Simulation summary

Within r2SCAN+rVV10, the reaction CH3* → CH2* + H* (decomposition of an adsorbed fragment; the group's H moves to a surface P atom that is three or more bonds from its site, and its C atom bonds to a surface Ga atom that is two bonds from its site) at two bonded surface atoms (Ga-CH3 and P-H) on otherwise clean GaP(110) (1.25 nm² cell) (remark: charges from the smooth valence density) is found to have a QTAIM charge on the reacting Ga atom at the transition state of 0.83 e, a QTAIM charge on the reacting P atom at the transition state of -0.60 e, a QTAIM charge on the reacting C atom at the transition state of -0.58 e and a QTAIM charge on the reacting H atom at the transition state of 0.04 e.

Within r2SCAN+rVV10, the reaction NH3(g) → NH2* + H* (dissociative adsorption; NH2 goes to the Ga atom and H to the N atom) at two bonded surface atoms (bare Ga and bare N) on clean GaN(10-10), with one Mg atom in the nearest like top site that isn't bonded to the site (1.32 nm² cell) is found to have a q_Bader of the reacting Ga atom at the TS of 1.68 e and a q_Bader of the reacting H atom at the TS of 0.50 e.

The reaction O-GaEt2* + H2O2 → O-GaEt(OEt)* + H2O (oxidant's insertion; following O-H* + GaEt3 → O-GaEt2* + C2H6; the grafted Ga is bonded to one O and one OH of the surface) on α-cristobalite SiO2(101) with 4.9 single silanols per nm² (1.63 nm² cell) was studied in r2SCAN+rVV10 (remark: the saddle covers only a later part of the step; charges from the smooth valence density), where its QTAIM charge on the reacting Ga atom at the transition state equals 1.64 e, its QTAIM charge on the reacting C atom at the transition state equals 0.53 e and its QTAIM charge on the reacting H atom at the transition state equals 0.64 e.

The reaction Zn(C2H5)2(g) → ZnC2H5* + C2H5* (dissociative adsorption; ZnC2H5 goes to the As atom and C2H5 to the Ga atom) at two top atoms that face each other across a trough (bare Ga and bare As) on bare GaAs(110) surface (1.35 nm² cell) was studied in r2SCAN+rVV10, where its q_Bader of the reacting Ga atom at the TS equals 0.82 e, its q_Bader of the reacting As atom at the TS equals -0.75 e, its q_Bader of the reacting Zn atom at the TS equals 0.80 e and its q_Bader of the reacting C atom at the TS equals -0.51 e.